First-principles data

Bi5As4Te (space group No. 71)
functional: PET-OMat-S (machine-learned potential)
volume: 28.7 Å³/atom

AgTa (space group No. 123)
functional: PET-OMat-S (machine-learned potential)
volume: 17.6 Å³/atom